germanium (space group Fd3̄m), ordered alloy with Si substituting for 1 of 16 Ge atoms, neutral Ge15Si cell of symmetry F-43m, in shear on (111) along [11-2], other stresses relaxed / PBEsol / shear force per unit deformed area at 21% shear strain 4.79 GPa / shear force per unit deformed area at 24.5% shear strain 4.84 GPa / shear force per unit deformed area at 28% shear strain 4.80 GPa / shear force per unit deformed area at 31.5% shear strain 4.58 GPa